Computed values

compound & symmetry & case & theory & remark & average electron effective mass [m_e] & measured \\
\hline
Ba3ZnAs2O & P4/mmm & pressurized to 0.5 GPa & PBEsol & doubtful: the gap is so narrow that the bands may be inverted & 0.40 & - \\
SO2 & Cc & - & LAK & - & 3.73 & - \\
BaHfAs2O8 & C2/m & - & LAK & - & 0.46 & - \\
C4H10Cl2N10Zn & C2/c & (001) in-plane biaxial strain of +3.6%, no out-of-plane cell relaxation & rVV10 & doubtful: two programs disagree under rVV10 & 3.96 & - \\
Zn4InAlO7 & P6_3/mmc & uniaxially strained by -0.8% along [1-100] & PBEsol & - & 0.22 & - \\
C7H10NO5P & P-1 & at 2 GPa & optB88-vdW & doubtful & 2.48 & - \\
C9H7P3 & P-1 & - & r²SCAN+D3(BJ) & - & 1.63 & - \\
CaO & - & biaxial ε∥ = -3.6%, (110) plane & HLE17 & - & 0.65 & unstrained CaO (phase not stated): electron mass = 0.68 m_e (700 to 800 K, polaron, Hall mobility) \\
CH2ClI & Pna21 & +1% biaxial strain in the (001) plane & rVV10 & - & 1.23 & - \\
Mg4ZnCdO6 & C2 & uniaxially strained by -1% along [010] & HSE06 & - & 0.31 & - \\
WMo3S6Se2 & Imm2 & pressurized to 0.5 GPa & r²SCAN+rVV10 & - & 0.62 & - \\
AgSbSeS & R3m & - & HSEsol & - & 0.20 & - \\